DFT results

compound & case & functional & remark & result \\
\hline
H$_2$S precursor or reactant on a fluorinated monoclinic HfO$_2$($\bar{1}$11) surface with 18.3 fluorine atoms per nm² & coverage 0.76 × 10¹⁴ cm⁻², molecular state & ωB97M-V//r2SCAN+rVV10 & not checked against measurements; the surface is metastable, as it has a lower form; a bond of the surface opens & adsorption energy (negative if bound) -0.63 eV \\
adsorbed MoOCl$_4$ on alpha-quartz SiO$_2$(0001), 9.7 geminal SiOH/nm² & coverage 0.70 × 10¹⁴ cm⁻², molecular state & RPBE-D3//r2SCAN+rVV10 & the same calculation in r2SCAN+rVV10 missed its lab check & adsorption energy (negative if bound) -0.61 eV \\
TiCl$_4$ at the mono-Cl-terminated Ge(111) surface, one Cl per topmost Ge & coverage 0.80 × 10¹⁴ cm⁻², molecular state & ωB97M-V//r2SCAN+rVV10 & not checked against measurements & adsorption energy (negative if bound) -0.35 eV \\
GeEt4 adsorbed on hydroxylated α-Al2O3(0001), with 15.3 bridging OH per nm² & coverage 0.73 × 10¹⁴ cm⁻², molecular state & r2SCAN+rVV10 & not checked against measurements & adsorption energy (negative if bound) -0.74 eV \\
SiH$_4$ on the (0001) face of β-Si$_3$N$_4$ carrying 6.0 Si–H and 6.0 NH per square nanometre & coverage 0.67 × 10¹⁴ cm⁻², molecular state & RPA@PBEsol//r2SCAN+rVV10 & not checked against measurements & adsorption energy (negative if bound) -0.14 eV \\
Ru(C6H6)(chd) adsorbed on Ru(0001) precovered with 5.0 O per nm² & 1.59 nm² cell, chd: 1,3-cyclohexadiene & RPBE//rev-vdW-DF2 & the same calculation in rev-vdW-DF2 missed its lab check on clean surfaces & adsorption energy (negative if bound) 0.46 eV; change in adsorption energy from the clean surface (positive if weaker) 0.27 eV \\
Mo(CO)6* on NH-precovered Mo(110), 9.1 NH nm⁻² & 1.75 nm² cell & optB88-vdW//rev-vdW-DF2 & the same calculation in rev-vdW-DF2 missed its lab check on clean surfaces & adsorption energy (negative if bound) -3.60 eV; change in adsorption energy from the clean surface (positive if weaker) 0.80 eV \\
Ta(NMe2)5 adsorbed on Si(100)-(2×1), with one Cl on each dimer atom & coverage 0.85 × 10¹⁴ cm⁻², molecular state & rev-vdW-DF2//r2SCAN+rVV10 & not checked against measurements; the gap nearly closes, so it's sensitive to the cell and method & adsorption energy (negative if bound) -0.64 eV \\
Mo(CO)6 adsorbed on TiN(111) whose next N layer is made up entirely of O, with one H per three O, attached to O & coverage 1.08 per nm², intact & RPA@PBEsol//r2SCAN+rVV10 & not checked against measurements; an idealized termination & adsorption energy (negative if bound) -0.41 eV \\